{"compound": "triclinic C8H11ClCuN2O3S", "space_group": "P-1, triclinic", "method": "hybrid DFT (HSE06)", "calculated least direct gap [eV]": 3.83}
{"compound": "orthorhombic Li2PdSe2", "space_group": "Cmc2_1, orthorhombic", "method": "hybrid DFT (HSE06)", "calculated least direct gap [eV]": 1.96, "calculated band gap with spin-orbit coupling [eV]": 1.34}
{"compound": "monoclinic NaAsBr4", "space_group": "C2/c, monoclinic", "method": "hybrid DFT (HSE06)", "calculated least direct gap [eV]": 3.55, "calculated band gap with spin-orbit coupling [eV]": 3.44}
{"compound": "K2LiCuH4", "space_group": "Fddd", "method": "hybrid DFT (HSE06)", "calculated least direct gap [eV]": 3.13, "calculated band gap with spin-orbit coupling [eV]": 3.12}